The (100) surface plane of La2Ir2Cu intermetallic (space group Immm, no. 71) (6.4 Å film) was studied in PBEsol, where its work function equals 3.16 eV.
Within PBEsol, the (100) surface plane of magnesium manganese germanide MgMnGe (space group P4/nmm, no. 129) (7.7 Å film) is found to have a mean distance to the closest neighbouring atom of 2.524 angstrom, a film thickness t from the outermost nuclear positions of 5.977 angstrom and a minimum atomic pair distance r_min of 2.393 angstrom.